Calculated properties

r2SCAN run on La2Zn3GaGe4 (P-4m2) finished: a-axis length = 4.581 Å, lattice constant c = 9.650 Å
MACE-MPA-0 (machine-learned potential) run on CuInCrS₄ (#74), Fe_Cu, 1 in 4 finished: ΔE_sub = 0.00 eV
r2SCAN+rVV10 run on KRhTe₂ (#166), Mn_Rh, 1 in 7 finished: net spin magnetization integrated over the cell = 4 μ_B, maximum local spin moment = 4.193 μ_B
r2SCAN run on ScHf₅N₆ (#12), S_N (site 1 of 2), 1 in 18 finished: a-axis length = 5.579 Å, unit-cell parameter b = 9.673 Å, lattice constant c = 5.584 Å, ⟨d⟩ from the doped site to its 6 NNs = 2.443 Å, relative change in volume per atom = 2.708 %
LDA run on MgCo2O3 (Immm) (remark: not the ground state; doubtful: it includes the strain energy of another functional's geometry) finished: formation energy from the elements = -1.51 eV per atom
PBEsol run on (100) BeZn₃Se₄ surface (#121), 8.3 Å film finished: IP = 5.90 eV
AM05 run on (100) BaPt₂Zn₂ surface (#139), 8.6 Å film finished: average DOS within approximately ±0.2 eV of the Fermi level = 0.427 states/eV per atom
PBEsol run on (112̄0) Pt₂Cu₃Al₂ surface (#160), 5.5 Å film finished: average DOS within approximately ±0.2 eV of the Fermi level = 0.407 states/eV per atom
r2SCAN run on Nb₃WMo₂ (#8) finished: a-axis length = 10.23 Å, unit-cell parameter b = 3.213 Å, lattice constant c = 6.435 Å, mass per unit volume = 10.82 g cm⁻³, average distance from each atom to its closest neighbor = 2.753 Å, angle between the a and c axes of the conventional cell = 108.4 deg
SCAN+rVV10 run on γ-MoC, Pt_Mo, 1 in 18 finished: average DOS within approximately ±0.4 eV of the Fermi level = 0.247 states/eV per atom
TM run on Zr₂V₃Ir (#166), Ta_V, 1 in 12 finished: average DOS within approximately ±0.4 eV of the Fermi level = 0.837 states/eV per atom
r2SCAN run on (001) Nb₄InTe₄Se₄ surface (#216), 16.5 Å film finished: E_vac − E_F = 5.10 eV